DFT results

DFT-PBEsol predicts that a (110)-oriented Cs2TcBr6 surface (Fm-3m, No. 225) (thickness t = 3.7 Å) has a surface energy of 0.13 J/m².

DFT-HSE06 gives a (11-20)-oriented K4CdBi2 surface (R-3m, No. 166) (thickness t = 6.1 Å) a surface energy of 0.20 J/m².

DFT-PBEsol gives a (001)-oriented CaIrInGa2Al surface (Pmma, No. 51) (thickness t = 21.3 Å) a surface energy of 1.08 J/m².

DFT-PBEsol predicts that a (11-20)-oriented HfZrBiSb surface (P-3m1, No. 164) (thickness t = 4.1 Å) has a surface energy of 0.89 J/m².

PET-MAD-S 1.6 (machine-learned potential) gives the (110) face of strontium hexafluorogermanate (SrGeF6) (Fm-3m, No. 225) (thickness t = 14.9 Å) a surface energy of 0.61 J/m².

DFT-HSE06 gives a (11-20)-oriented Rh2Zn4GeSi surface (P-6m2, No. 187) (thickness t = 8.1 Å) (remark: doubtful: it includes the strain energy of another functional's geometry) a surface energy of 1.26 J/m².

DFT-HSE06 predicts that a (11-20)-oriented MgCd2HgTe4 surface (P3m1, No. 156) (thickness t = 9.2 Å) has a surface energy of 0.20 J/m².

PBEsol+D3(BJ) gives a (010)-oriented MgAg2SiSSe3 surface (Cm, No. 8) (thickness t = 16.2 Å) (remark: doubtful: it includes the strain energy of another functional's geometry) a surface energy of 0.70 J/m².

DFT-PBEsol gives a (001)-oriented NbSn2 surface (I4/mmm, No. 139) (thickness t = 13.9 Å) a surface energy of 1.16 J/m².

OFR2 gives a (010)-oriented Sr2PdO4 surface (Pbam, No. 55) (thickness t = 9.8 Å) (remark: doubtful: it includes the strain energy of another functional's geometry) a surface energy of 1.60 J/m².

DFT-r2SCAN predicts that a (10-10)-oriented Ba2LaAg6 surface (P6/mmm, No. 191) (thickness t = 14.4 Å) has a surface energy of 0.71 J/m².

DFT-PBEsol predicts that the (10-10) surface of TiMn2O6 (P-31m) (16.5 Å film) (remark: not the ground state) has a surface energy of 1.90 J/m².

SCAN+rVV10 predicts that a (001)-oriented InGa2AlS6 surface (C2/c, No. 15) (thickness t = 9.3 Å) (remark: doubtful: it includes the strain energy of another functional's geometry) has a surface energy of 0.63 J/m².

PET-OMAD-S (machine-learned potential) predicts that a (110)-oriented Sr3PbTe4 surface (P4/mmm, No. 123) (thickness t = 16.4 Å) has a surface energy of 0.27 J/m².

HSE12s predicts that a (101)-oriented Ta3B2 surface (P4/mbm, No. 127) (thickness t = 8.7 Å) (remark: doubtful: it includes the strain energy of another functional's geometry) has a surface energy of 4.05 J/m².

DFT-PBEsol predicts that the (100) surface of CaZrP (P4/nmm) (10.3 Å film) has a surface energy of 1.31 J/m².